Li3LuB2O6 (space group P21/c, #14); r2SCAN shifted to the HSE06 gap; refractive index along the b axis at 589 nm: 1.66; principal refractive index at 589 nm (axis inclined 28° to c): 1.67; refractive index at 589 nm in a direction 57° from the a axis: 1.69
AgPH2Se2 (space group C2/m); r2SCAN+rVV10 shifted to the HSE06 gap; principal refractive index at 589 nm (axis inclined 55° to c): 2.44; refractive index along the b axis at 589 nm: 2.46; refractive index at 589 nm in a direction 31° from the a axis: 2.86
LiFeP2O7 (space group C2); r2SCAN+U shifted to the HSE06 gap; refractive index at 589 nm in a direction 28° from the a axis: 1.76; principal refractive index at 589 nm (axis inclined 42° to c): 1.80; refractive index along the b axis at 589 nm: 1.81
CsCaMnCl5 (cesium calcium manganese chloride) (space group C2/c, #15); r2SCAN+U+rVV10 shifted to the HSE06 gap; refractive index at 589 nm in a direction 3° from the a axis: 1.64; refractive index along the b axis at 589 nm: 1.66; refractive index at 589 nm nearly normal to the ab plane: 1.66